{"compound": "NiPd3O6", "space_group": "No. 65", "method": "r²SCAN+U shifted to the HSE06 gap", "index of refraction along a at a wavelength of 589 nm": 4.03, "index of refraction along b at a wavelength of 589 nm": 4.22, "refractive index n in the crystallographic c direction at λ = 589 nm": 3.75}